Computed values

| compound | symmetry | method | result |
|---|---|---|---|
| In4PSb2As | Pm | PBEsol | mean distance from Sb to its 4 nearest neighbours 2.804 Å; mean distance from As to its 4 nearest neighbours 2.650 Å |
| In2Ga6P6SbAs | P1 | r²SCAN | mean distance from Sb to its 4 nearest neighbours 2.593 Å |
| AlGa₃In₂Sb₆ | Cm | r²SCAN | mean distance from Sb to its 4 nearest neighbours 2.722 Å |
| AlGa₂InSb₃As | Cm | r²SCAN | mean distance from Sb to its 4 nearest neighbours 2.691 Å; mean distance from As to its 4 nearest neighbours 2.572 Å |
| Al7P3Sb3As | P1 | PBE | mean distance from Sb to its 4 nearest neighbours 2.663 Å |
| Fe2SbAsS2 | P21 | PBEsol | mean distance from Sb to its 4 nearest neighbours 2.491 Å; mean distance from As to its 4 nearest neighbours 2.449 Å |
| Ga₆P₃Sb₂As | C2 | PBE | mean distance from Sb to its 4 nearest neighbours 2.619 Å; mean distance from As to its 4 nearest neighbours 2.482 Å |
| AlGa₂In₂Sb₂As₃ | Cm | PBE | mean distance from Sb to its 4 nearest neighbours 2.721 Å; mean distance from As to its 4 nearest neighbours 2.596 Å |
| In2GaAlSbAs3 | Cm | PBE | mean distance from Sb to its 4 nearest neighbours 2.727 Å; mean distance from As to its 4 nearest neighbours 2.605 Å |
| AlGa₂Sb₃ | Cm | PBEsol | mean distance from Sb to its 4 nearest neighbours 2.655 Å |
| CoMnSb₄ | P2/m | PBE | mean distance from Sb to its 4 nearest neighbours 2.687 Å |
| AlGa₅Sb₅P | Cm | PBE | mean distance from Sb to its 4 nearest neighbours 2.675 Å; mean distance from P to its 4 nearest neighbours 2.489 Å |
| Ga₄In₄P₂Sb₅As | Fmm2 | PBE | mean distance from Sb to its 4 nearest neighbours 2.751 Å |
| AlGaSbAs | Pm | PBE | mean distance from Sb to its 4 nearest neighbours 2.652 Å; mean distance from As to its 4 nearest neighbours 2.530 Å |
| AlGa₁₀SbP₁₂ | P1 | PBEsol | mean distance from Sb to its 4 nearest neighbours 2.650 Å |